Simulation summary

Task: estimate the r2SCAN result for LiTbCu2P2 in P-3m1, #164.
Answer: resistivity ρ_a at T = 300 K 37 μΩ-cm and resistivity parallel to c at 300 K 37 μΩ-cm

Task: estimate the r²SCAN+rVV10 result for β-ZrNI (T/K = 600).
Answer: frequency at 50% cumulative lattice thermal conductivity for 100 nm grains 74 cm-1 and frequency at 90% cumulative lattice thermal conductivity for 100 nm grains 164 cm-1